La2PtSe (space group R-3m) was studied in rev-vdW-DF2, where its near-Fermi-level density of states (DOS, window half-width ≈ 0.2 eV) equals 0.672 states/eV per atom, its mean Fermi speed equals 2.875 10⁵ m/s, its modulus of rigidity (Hill average) equals 27.99 GPa, its Hill-averaged Young's modulus equals 73.91 GPa, its elastic stiffness c11 equals 104.3 GPa and its elastic stiffness c12 equals 42.48 GPa. monoclinic Nb2HfSrO8 (space group No. 12) was studied in HSE12s+SOC, where its volume equals 16.8 Å^3/atom. Within DFT (r2SCAN), tetragonal Pt2Ge (space group No. 139) (on the lattice of Pt2Si) is found to have a mean nearest-neighbour distance of 2.471 angstrom and a mean distance between the germanium site and the 8 closest atoms of 2.471 angstrom. tetragonal ZnLiP (space group No. 129) was studied in DFT (PBEsol) (remark: doubtful), where its static k value equals 23.8. In the lab, ZnLiP (zincblende, F-43m) shows a static permittivity of 9.6.